{"formula": "BN", "sg": "F-43m", "case": "+2.4% axial strain along [110] at fixed cross-section", "xc": "MACE-MPA-0+D3(BJ) (machine-learned potential)", "energy difference ΔE with respect to the unstrained lattice [meV/atom]": 8.136, "uniaxial normal stress (compression negative) [GPa]": 18.72}